yttrium scandate (space group P6$_{3}$/mmc, No. 194) (+3% biaxial strain in (0001), no Poisson relaxation) was studied in PET-OMat-S+D3(BJ) (machine-learned potential), where its strain energy E$_{s}$ equals 26.75 meV/atom and its mean biaxial stress (tension positive) equals 9.832 GPa. Within PBEsol, Ag2LaPS4 (space group C2/m) is found to have a La-site bond length averaged over the 6 nearest neighbours of 2.832 Å. Within PBE, AlN$_{5}$Y$_{4}$ (space group R-3m, No. 166) is found to have an effective mass of electrons of 0.23 m_0. CO$_{8}$Si$_{3}$ (space group Fmm2, No. 42) was studied in PBE (remark: doubtful: it includes the strain energy of another functional's geometry), where its formation energy per atom equals -2.1 eV atom⁻¹. Within WC, LiPt4Au2Cd (space group Pmmm) (+2.4% biaxial strain in the (001) plane, other dimensions held) is found to have an average DOS within approximately ±0.2 eV of the Fermi level of 0.522 states/eV per atom. Within LDA, Zn2STe (space group P3m1) (P3m1 order with 12% unlike pairs) is found to have a cell volume per atom of 23 Å³/atom. Within PBEsol, NiSi$_{4}$Ti (space group R-3m, No. 166) (-3% [1-100] uniaxial strain) is found to have a cell volume per atom of 14 Å³/atom. Cu$_{6}$TiW (space group Pmm2, No. 25) was studied in AM05, where its cell volume per atom equals 12 Å³/atom.